Q: What does RPBE+D3 give for akimotoite (MgSiO3) (R-3)?
A: The calculated band gap is 6.40 eV.
When MgSiO3 (enstatite, Pbca) is measured, the band gap is 8.8 eV (300 K, normal-incidence specular reflectance).

Task: estimate the PBE+D4 result for a (11-20) film of AuCd (about 8 Å thick, with Li for the outermost Cd).
Answer: work function 3.78 eV

Q: What does PBE give for a neutral Ge vacancy (site 2 of 3) in Ge5C (I-4m2) (30-atom cell)?
A: The density of states within about 0.4 eV of the Fermi level is 0.114 states/eV per atom.

Q: What does PBE+D3(BJ) give for trigonal W2Mo2S7Se (No. 156)?
A: The lattice constant a is 3.165 Å and the lattice constant c is 24.36 Å.

Q: What does PBE0@PBE give for rhombohedral PbCdSSe (No. 160)?
A: The calculated band gap is 2.63 eV.

Q: What does PBEsol give for the (001) surface of HfZrO4 (P-421m) (19.3 Å film)?
A: The electron affinity is 2.07 eV.

Task: estimate the PBE+U result for the monoclinic ordered Zr0.5Ti0.5O2(100) surface (No. 12) (film thickness 10.1 Å) (remark: doubtful: it includes the strain energy of another functional's geometry).
Answer: surface energy 1.12 J/m2

Q: What does PBEsol give for monoclinic Ru2Pt (No. 12)?
A: The volume is 13.9 Å³/atom.

Task: estimate the PBEsol result for tetragonal HfTiSnSiO8 (No. 119).
Answer: electron effective mass 2.16 m_e

Task: estimate the PET-MAD-S 1.6 (machine-learned potential) result for the (10-10) surface of Hf2TiC3 (P-3m1) (5.6 Å film).
Answer: surface energy 3.92 J/m2

Q: What does GFN1-xTB (tight binding) give for trigonal ordered WS1.75Te0.25 (No. 156) (remark: doubtful: it relaxed to a cell whose proportions differ from the given one's by over 8%)?
A: The calculated widest gap near the Fermi level is 0.791 eV and the calculated gap between filled and empty levels is 0.791 eV.

Q: What does PBEsol give for zirconium-site lanthanum (site 1 of 2) in tetragonal ordered Hf0.25Zr0.75O2 (No. 115) (La doping level: 16.7%) (remark: doubtful)?
A: The net spin moment of the cell is 0.074 μB and the largest spin moment on one atom is 0.006 μB.